DFT results

When an O atom (bonded to 2 Ga and 1 Zn; 3.72 Å from the defect) at an O vacancy (charge +2; the missing O was bonded to 1 Ga and 2 Zn; nearest metals Zn at 2.2 Å, Zn at 2.4 Å, Ga at 2.5 Å, Ga at 2.7 Å and Ga at 2.7 Å) in a-InGaZnO₄ cooled at a rate of 270 × 10¹² K/s is calculated with HSE06 on r²SCAN geometries (remark: such values missed their lab check; a learned potential made the glass; includes a lasting rearrangement of the glass), the ¹⁷O QCC (C_Q) is 4.61 MHz.